r²SCAN+rVV10 predicts that KSnCl$_3$ [Pnma] has a cell volume per atom of 29.7 Å³ per atom.